First-principles data

compound  symmetry  theory  result
orthorhombic TlVO₃  Pbcm  r2SCAN+rVV10  magnetic moment 0.00 μB/atom
monoclinic Bi₂CoIrSe₂ (102) surface  P2₁  RPBE  adsorption energy of H by RPBE -0.49 eV
trigonal GaGeS₂  P3̄m1  r2SCAN+D4  formation energy -0.52 eV/atom
triclinic Mg₇Mn₅Fe₅Ge₆O₃₂  P1̄  r2SCAN+U  density 4.73 g/cm³; energy above competing phases 45 meV/atom